{"compound": "Ti3VC2Sb2 (11-20) surface", "space_group": "P3m1, No. 156", "system": "8.0 Å film", "method": "r2SCAN", "DOS within ~0.2 eV of E_F [states/eV per atom]": 0.475}